According to the free ion's multiplets, Ce3 N6 Ta2 [I4/mmm] has an effective paramagnetic moment μ_eff of the isolated f-electron ion at room temperature of 2.6 μB.
At the r2SCAN meta-GGA level, F1 O2 Ta1 [P3₁21] shows a formation energy from the elements of -3.28 eV per atom.
At the r2SCAN meta-GGA level, NaRaSF [P4/nmm] shows a ρ_calc of 5.20 g/cm^3, an E_hull (compound itself excluded from the hull) of 40 meV per atom and a cohesive energy per atom of 4.16 eV per atom.
At the r2SCAN+rVV10 level, Al1 O6 Ru1 Sr2 [Fm-3m] shows a ρ_calc of 5.86 g/cm^3, an E_hull (compound itself excluded from the hull) of -54 meV per atom and a cohesive energy per atom of 5.83 eV per atom.
According to r2SCAN meta-GGA, C1 Ce1 Re2 Si1 [Cmcm] has a maximum local moment m_max of 0.66 μB, a μ_0M_s of 0.00 T, an abs((N_↑ − N_↓)/(N_↑ + N_↓)) at E_F of 0.0 % and a lowest energy among non-FM spin configurations, referenced to FM of -7 meV per magnetic atom.
At the r2SCAN meta-GGA level, Cs2 O4 Os1 [Amm2] shows a net magnetic moment μ of 0.00 Bohr magnetons per atom.
According to r2SCAN meta-GGA, Cu1 Ni3 O4 [Cmmm] (remark: the magnetic order is undecided) has a maximum local moment m_max of 1.57 μB, a μ_0M_s of 0.00 T and a lowest energy among non-FM spin configurations, referenced to FM of -78 meV per magnetic atom.
According to rev-vdW-DF2, Br6 Te2 [C2/m] has a theoretical band gap of 0.00 eV.
According to r2SCAN+rVV10, Be1 Os1 P2 V2 [P-4m2] has a ρ_calc of 8.42 g/cm^3, a cohesive energy per atom of 5.47 eV per atom and a density of states at the Fermi level of 0.55 per eV per atom.
At the r2SCAN+rVV10 level, Mn1 Ni2 Rb2 Se4 [Fmmm] shows a formation energy from the elements of -0.78 eV per atom.
According to DFT (PBEsol), B4 Ni1 Sc1 [Cmmm] has a mean linear thermal expansion coefficient at room temperature (full QHA, PBEsol) of 7.7 ×10⁻⁶ K⁻¹ and a proportion of the expansion from γ > 0 modes offset by γ < 0 modes at room temperature in PBEsol of 0.0 %.
At the r2SCAN meta-GGA level, Be1 N2 Zr1 [Cmcm] shows a volume of 9.3 Å3/atom.